{"formula": "LaMoO4", "sg": "C2/c, No. 15", "case": "(110)-oriented surface, terminated by La over O, from the bulk band edges", "xc": "r²SCAN+U", "valence band maximum below the vacuum level [eV]": 3.10}
{"formula": "Na3Al(HPO4)(PO4)(OH)", "sg": "C2/m, No. 12", "case": "(100)-oriented surface, terminated by half a plane of Na over 2 O, from the bulk band edges", "xc": "HSE", "valence band maximum below the vacuum level [eV]": 7.13}
{"formula": "Ni0.083Mg0.917Ta2O6", "sg": "P4_2/mnm, No. 136", "case": "configurationally random alloy", "xc": "r²SCAN+U", "volume per atom [Å^3/atom]": 11.4}
{"formula": "Sr3AlAs3", "sg": "Cmce, No. 64", "case": "Al-site vacancy (V_{Al})", "xc": "r²SCAN+rVV10 with HSE06 band edges", "remark": "further charges may be stable", "unpaired electron count at charge +3": 0.00, "unpaired electron count at charge +1": 0.00, "unpaired electron count at charge -2": 1, "unpaired electron count at charge -3": 0.00}